DFT results

crystal	functional	remark	log10 of the rate constant for desorption in s⁻¹ at 200 °C	log10 of the rate constant for desorption in s⁻¹ at 300 °C	log10 of the rate constant for desorption in s⁻¹ at 400 °C
CH2C(OH)CHCO_ads on nickel (111)	detailed balance with unit sticking on r2SCAN+rVV10//rev-vdW-DF2	the same calculation in rev-vdW-DF2 missed its lab check on binding energies	-10.3	-5.2	-1.6